First-principles data

rev-vdW-DF2 run on AlHS2 [Pmn21] (remark: doubtful) finished: reflectivity at 589 nm = 19.38 %, real part of the complex refractive index at 589 nm = 2.573, 589 nm extinction coefficient = 0.000
DFT-r2SCAN run on Cu5NiPt4 [P4/mmm], -1% equibiaxial strain in (001) finished: reflectivity at 589 nm = 66.66 %, real part of the complex refractive index at 589 nm = 2.065, 589 nm extinction coefficient = 3.922, real part of the complex refractive index at 193 nm = 1.337, 193 nm extinction coefficient = 1.695
DFT-PBEsol run on Cu6O8Sn [Fm-3m], external pressure of 1.5 GPa finished: reflectivity at 589 nm = 27.99 %, real part of the complex refractive index at 589 nm = 2.715, 589 nm extinction coefficient = 1.132, real part of the complex refractive index at 193 nm = 1.403, 193 nm extinction coefficient = 1.040
OFR2 run on Cd2N4NbW [P-6m2], external pressure of 10 GPa finished: reflectivity at 589 nm = 34.40 %, real part of the complex refractive index at 589 nm = 3.527, 589 nm extinction coefficient = 1.006, real part of the complex refractive index at 193 nm = 2.551, 193 nm extinction coefficient = 2.555
AM05 run on Pb3Se3SnTe [Amm2] finished: reflectivity at 589 nm = 63.95 %, real part of the complex refractive index at 589 nm = 5.712, 589 nm extinction coefficient = 4.280, real part of the complex refractive index at 193 nm = 1.291, 193 nm extinction coefficient = 1.300
DFT-PBEsol run on indium(II) telluride-II, ε_[110] = -2%, uniaxial finished: reflectivity at 589 nm = 54.08 %, real part of the complex refractive index at 589 nm = 4.766, 589 nm extinction coefficient = 2.876, real part of the complex refractive index at 193 nm = 1.198, 193 nm extinction coefficient = 2.217
DFT-PBEsol run on Al2As3In4N3 [P3m1] finished: reflectivity at 589 nm = 28.76 %, real part of the complex refractive index at 589 nm = 3.253, 589 nm extinction coefficient = 0.420, real part of the complex refractive index at 193 nm = 1.523, 193 nm extinction coefficient = 2.264
DFT-PBEsol run on Pd5PbAs [P4/mmm], -2.4% biaxial strain in the (001) plane, other dimensions held finished: reflectivity at 589 nm = 63.55 %, real part of the complex refractive index at 589 nm = 3.239, 589 nm extinction coefficient = 4.192, real part of the complex refractive index at 193 nm = 1.606, 193 nm extinction coefficient = 1.787
DFT-r2SCAN run on SrAu5Zn [I-4m2] finished: reflectivity at 589 nm = 68.48 %, real part of the complex refractive index at 589 nm = 2.019, 589 nm extinction coefficient = 4.063, 193 nm extinction coefficient = 1.494
rev-vdW-DF2 run on BF2 [Fm-3m] finished: reflectivity at 589 nm = 9.905 %, real part of the complex refractive index at 589 nm = 1.918, 589 nm extinction coefficient = 0.030, real part of the complex refractive index at 193 nm = 2.555, 193 nm extinction coefficient = 0.767
DFT-r2SCAN run on Nb4O5 [P42/nmc], -1.2% equibiaxial strain in (100) finished: reflectivity at 589 nm = 41.42 %, real part of the complex refractive index at 589 nm = 4.252, 589 nm extinction coefficient = 1.204, real part of the complex refractive index at 193 nm = 1.727, 193 nm extinction coefficient = 1.350
DFT-PBEsol run on ordered Ge1.5Si1.5C [Pmm2], ε_[001] = -1.2%, uniaxial finished: reflectivity at 589 nm = 37.12 %, real part of the complex refractive index at 589 nm = 4.050, 589 nm extinction coefficient = 0.511, real part of the complex refractive index at 193 nm = 1.319, 193 nm extinction coefficient = 2.849
DFT-PBEsol run on ordered In0.6Al0.4P [P4/mmm] finished: reflectivity at 589 nm = 58.95 %, real part of the complex refractive index at 589 nm = 4.135, 589 nm extinction coefficient = 3.732, real part of the complex refractive index at 193 nm = 0.740, 193 nm extinction coefficient = 2.426
N12 run on Al2NiSc [Cmcm] finished: reflectivity at 589 nm = 55.80 %, real part of the complex refractive index at 589 nm = 2.780, 589 nm extinction coefficient = 3.297, real part of the complex refractive index at 193 nm = 1.114, 193 nm extinction coefficient = 2.410
DFT-PBEsol run on hexagonal titanium diboride finished: reflectivity at 589 nm = 56.48 %, 589 nm extinction coefficient = 3.445, real part of the complex refractive index at 193 nm = 1.841, 193 nm extinction coefficient = 1.960
DFT-r2SCAN run on Ni2SbSn [P-6m2], +0.75% equibiaxial strain in (11-20) finished: reflectivity at 589 nm = 53.26 %, real part of the complex refractive index at 589 nm = 2.611, 589 nm extinction coefficient = 3.050, real part of the complex refractive index at 193 nm = 1.102, 193 nm extinction coefficient = 2.101